Ga4CoRh3(110) (#123), t_film = 4.2 Å
functional: r²SCAN
work function: 4.79 eV

CdPdLa(10-10) (#189), t_film = 19.8 Å
functional: GGA-PBEsol
work function: 3.00 eV

RuMnLaP2(100) (#119), t_film = 10.0 Å
functional: DFT-LDA
work function: 4.24 eV

NiLaGe2(001) (#63), t_film = 8.4 Å
functional: HSE
work function: 3.91 eV